[r2SCAN meta-GGA] Na2ScInSi4O12 (C2): ΔE_hull = 2 meV per atom, atomisation energy per atom = 5.96 eV atom⁻¹, D_calc = 3.67 g/cm^3
[r²SCAN+rVV10] TlCuGa₂Br₈ (P3̄, #147): density of states effective mass for electrons = 0.40 m_0, effective density of states in the conduction band at room temperature = 6.4e+18 cm⁻³, E_CB2 − E_CB1 = 0.72 eV, hole eff. mass = 11 m_0, hole DOS effective mass = 17 m_0, NV (300 K) = 1.8e+21 cm⁻³
[r²SCAN+U] SrFe₃(CO₃)₄ (R3, #146): C–O nearest-neighbor distance = 1.27 angstrom, Fe–O nearest-neighbor distance = 2.06 angstrom, Sr–O nearest-neighbor distance = 2.50 angstrom
[r2SCAN meta-GGA] MgAg₃Zn (C2/c, #15): occupation n_4d per Ag atom = 9.9, DOS-weighted average of E − EF over occupied Ag 4d states = -5.24 eV, occupation n_3d per Zn atom = 10, DOS-weighted average of E − EF over occupied Zn 3d states = -7.67 eV
[r2SCAN meta-GGA] Y₂Zr₃Zn₂ (R3m, #160): product of resistivity and electron mean free path along the least favourable axis = 143 ×10⁻¹⁶ Ω m²
[r2SCAN meta-GGA] Nb₁₄WRh (Cmmm, #65): tungsten electric field gradient (Vzz) = 21.6 ×10²¹ V/m², W-site field-gradient asymmetry parameter = 0.28, rhodium electric field gradient (Vzz) = -2.66 ×10²¹ V/m², Rh-site field-gradient asymmetry parameter = 0.54
[r2SCAN meta-GGA] CaScAs (I4/mmm, #139): single-crystal elastic constant C11 = 105 GPa, single-crystal elastic constant C12 = 34.7 GPa, single-crystal elastic constant C13 = 34.7 GPa, single-crystal elastic constant C33 = 123 GPa, single-crystal elastic constant C44 = 39.6 GPa, single-crystal elastic constant C66 = 51.1 GPa
[r²SCAN+rVV10] Ba₃Sn₂Sb₄ (C2/m, #12): CIELAB lightness L* = 73, redness (a*) = -1, b* = -1, C* (CIELAB color) = 2
[GW (G₀W₀@r²SCAN)] Cs₃YF₆ (I4/mmm, #139): calculated E_gap = 9.37 eV
[r2SCAN meta-GGA] ZnGaAl₂ (P4/mmm, #123): R(450 nm) = 90 %, R(550 nm) = 90 %, R(633 nm) = 89 %, R(650 nm) = 88 %
[r2SCAN meta-GGA] Pd₈In₂P (P4/mmm, #123): R(450 nm) = 57 %, R(550 nm) = 64 %, R(633 nm) = 66 %, R(650 nm) = 67 %
[r²SCAN+rVV10] FeIrSb₆ (C2/m, #12): magnetization M = 0.00 Bohr magnetons per atom
[r2SCAN meta-GGA] Y4Rh7Ga6 (Im-3m): volume per atom = 17.3 Å3/atom
[r2SCAN meta-GGA] Hf₂ON₂ (P1, #1): G-modulus = 108 GPa, Young modulus = 280 GPa, Poisson's ratio (μ) = 0.29, D_calc = 10.5 g/cm^3, bulk modulus under hydrostatic loading = 225 GPa, universal anisotropy factor AU = 0.02
[r2SCAN meta-GGA] SrPd₄Sn₂ (I4/mcm, #140): ⟨V_Bader⟩(Sr) = 19.4 Å³, ⟨V_Bader⟩(Pd) = 19.8 Å³, ⟨V_Bader⟩(Sn) = 21.5 Å³
[r2SCAN meta-GGA] TiAg₄Zn₅ (P4/mmm, #123): Im ε_inter at ħω = 3 eV = 9.3, Im ε_inter at ħω = 5 eV = 4.9
[HSE06 hybrid DFT] PdV₂S₄ (P1̄, #2): calculated E_gap = 0.80 eV
[r²SCAN+rVV10] Tl₃U₂NpS₆ (C2/m, #12): electron m* (∥ b) = 0.22 m_0, effective mass of electrons along the crystallographic a axis = 0.34 m_0
[r2SCAN meta-GGA] Tl₂C₂O₄ (P2₁/c, #14): effective electron mass in the c direction = 1.2 m_0, electron m* (∥ b) = 1.7 m_0, effective electron mass along a* = 9.7 m_0
[r2SCAN meta-GGA] Y6CP2 (P21/c): Y–C nearest-neighbor distance = 2.44 angstrom, Y–P nearest-neighbor distance = 2.83 angstrom
[r2SCAN meta-GGA] Zr(HPO4)2 (I41cd): r2SCAN gap without SOC = 5.22 eV
[HSE06 hybrid DFT] C₇H₆N₆O₂ (P1̄, #2): calculated E_gap = 3.03 eV
[r²SCAN+rVV10] Cr3Se4 (P-3m1): ΔHf = -0.76 eV atom⁻¹
[r²SCAN+rVV10] Tl₂AgCuI₄ (I4̄2m, #121): volume per atom = 31.9 Å3/atom